Task: estimate the HSE06 ΔSCF on r²SCAN+rVV10 geometries result for a surface Hf atom (bonded to 6 O, and to O of the adsorbate; 1.8 Å below the adsorbate-free surface's top heavy atom; one of 2 alike) beside reacted acetic acid (split into C2H3O2 (on Hf) and H (on O)) on hydroxylated monoclinic HfO<sub>2</sub>(-111) surface (2.3 terminal OH/nm², 2.3 bridging OH/nm²) (coverage = 0.76/nm2) (remark: its lab check passed, but had no case like this; other products may be lower; less sure for a transition metal in a compound).
Answer: core-level Hf 4f7/2 binding-energy shift (relative to the substrate's own line) 0.14 eV